Calculated properties

Calculations on the surface reaction SiHN(CH₃)₂_ads → SiN(CH₃)₂_ads + H_ads on single-crystal Mo(111) with rev-vdW-DF2 yield a length of the breaking Si-H bond in the transition state of 1.81 Å, a magnitude of the imaginary frequency at the transition state in the rigid-slab approximation of 437 cm-1, a net charge on the adsorbate at the saddle point (Bader partitioning) of -0.67 e and a ZPVE correction to the forward barrier height of -0.04 eV. Calculations on the surface reaction Si₂H₆_ads + Br_ads → SiH₃SiH₂_ads + HBr_ads on Si-terminated Mo₃Si(110) with rev-vdW-DF2 yield a length of the breaking Si-H bond in the transition state of 4.47 Å, a H-Br separation at the saddle point for the nascent bond of 1.44 Å, a magnitude of the imaginary frequency at the transition state in the rigid-slab approximation of 123 cm-1, a net charge on the adsorbate at the saddle point (Bader partitioning) of -0.25 e and a ZPVE correction to the forward barrier height of -0.04 eV.